Computed values

SnGeSi2O8 (space group C2), +3% biaxial strain in the (001) plane by r2SCAN meta-GGA → atomic volume 15.9 Å3/atom
Al2CuRh (space group C2/m) by DFT (PBE) → calculated Eg 0.00 eV